Simulation summary

1. SnPtS2Se2 (P3m1), neutral Se-on-Sn antisite, 24-atom cell: PBE+D3(BJ) average outward relaxation of the first-neighbor shell around the defect -0.020 angstrom, maximum change in position of a host atom 0.022 angstrom
2. orthorhombic Ag7 Ca2 (Cmcm, orthorhombic), (0 0 1) surface plane, 21.4 Å slab: SCAN electronic density of states near the Fermi level (within about 0.2 eV) 0.392 states/eV per atom
3. InGa2N3 (R3), Al substituting for In (site 2 of 2), 1 in 4: HSE06@PBE calculated widest gap in the density of states around EF 2.121 eV, calculated energy gap between occupied and unoccupied states 2.121 eV
4. tetragonal C1 Te2 Ti2 (I4/mmm, tetragonal): rev-vdW-DF2 a 4.134 angstrom, cell parameter along the c axis 13.06 angstrom, mass density 5.401 g/cm3, average nearest-neighbor distance 2.380 angstrom, avg. interlayer spacing 6.530 angstrom
5. ilmenite sodium metaantimonate: HSE calculated widest gap in the density of states around EF 4.506 eV, calculated energy gap between occupied and unoccupied states 4.506 eV [measured: band gap 3.6 eV (ilmenite)]
6. tetragonal ordered TlBr0.5Cl0.5 (P4/mmm, tetragonal): GGA-PBEsol volume per atom 33.5 Å³/atom
7. orthorhombic Al1 As1 Pt2 Ti2 (Pmn21, orthorhombic), (1 0 0) surface plane, 5.8 Å slab: GGA-PBEsol calculated E_gap 0.00 eV
8. tetragonal calcium dihydride (P42/mnm, tetragonal): r²SCAN C11 30.91 GPa, C12 39.05 GPa, C13 23.99 GPa, C33 94.02 GPa, C44 23.83 GPa